Calculated properties

Task: estimate the r2SCAN+rVV10 result for triclinic SbCl2F5 in P-1.
Answer: elastic constant (C11) 133 GPa, elastic constant (C12) 3.4 GPa, elastic constant (C13) 5.1 GPa, elastic constant (C22) 24.3 GPa, elastic constant (C23) 7.3 GPa and elastic constant (C33) 18.3 GPa

Q: What does r2SCAN give for MnRuPdAl in F-43m?
A: The elastic constant (C11) is 253 GPa, the elastic constant (C12) is 151 GPa and the elastic constant (C44) is 116 GPa.

Q: What does r2SCAN+U give for AgFeP2O7 in P21/c?
A: The elastic constant (C11) is 182 GPa, the elastic constant (C12) is 67.7 GPa, the elastic constant (C13) is 74.6 GPa, the elastic constant (C22) is 110 GPa, the elastic constant (C23) is 67.4 GPa and the elastic constant (C33) is 163 GPa.

Q: What does r2SCAN+rVV10 give for Ba2O in P4/nmm?
A: The elastic constant (C11) is 34.3 GPa, the elastic constant (C12) is 30.9 GPa, the elastic constant (C13) is 10.9 GPa, the elastic constant (C33) is 20.0 GPa, the elastic constant (C44) is 8.7 GPa and the elastic constant (C66) is 15.1 GPa.

Q: What does r2SCAN+rVV10 give for monoclinic BaBSe3 in P21/c?
A: The elastic constant (C44) is 7.3 GPa, the elastic constant (C55) is 24.6 GPa, the elastic constant (C66) is 21.6 GPa, the elastic constant (C15) is -0.6 GPa, the elastic constant (C25) is 2.7 GPa and the elastic constant (C35) is 0.0 GPa.

Task: estimate the r2SCAN+rVV10 result for monoclinic CuAsF5 in C2/c.
Answer: elastic constant (C44) 10.9 GPa, elastic constant (C55) 42.2 GPa, elastic constant (C66) 5.7 GPa, elastic constant (C15) 28.7 GPa, elastic constant (C25) 5.1 GPa and elastic constant (C35) 3.5 GPa

Task: estimate the r2SCAN result for Y2PdPtGa4 in Amm2.
Answer: elastic constant (C44) 47.6 GPa, elastic constant (C55) 65.1 GPa and elastic constant (C66) 86.1 GPa

Task: estimate the r2SCAN result for tetragonal Sc4RhPd3 in P4/mmm.
Answer: elastic constant (C11) 164 GPa, elastic constant (C12) 112 GPa, elastic constant (C13) 108 GPa, elastic constant (C33) 167 GPa, elastic constant (C44) 47.5 GPa and elastic constant (C66) 45.4 GPa